rev-vdW-DF2//r²SCAN+rVV10 predicts that the etch step (*O)SiF3 + HF(g) → *OH + SiF4(g) (HF breaking the last Si-O back bond, with a neighbouring group of the surface as the proton's relay; once the site has reacted with 2 HF) on α-quartz SiO2(10-10) at 7.6 vicinal silanol groups/nm² (1.31 nm² supercell) (remark: not checked against measurements; a better way to the gas may need less; other bonds change too) has a desorption energy of the gas-phase product of 0.26 eV.